DFT results

With LDA, we obtain for BaSrHfZrO6 [P4/nmm] (remark: doubtful: it includes the strain energy of another functional's geometry) an energy of mixing from BaSrHf2O6 and BaSrZr2O6 in the P4/mmm structure of -0.219 meV/atom.
With GGA-PBEsol, we obtain for ordered Ba₀.₅Sr₀.₅Hf₀.₇₅Zr₀.₂₅O₃ [P4mm] (remark: doubtful: the cell and its end members may not have kept one structure) an energy of mixing from BaSrHf2O6 and BaSrZr2O6 in the P4/mmm structure of 0.090 meV/atom.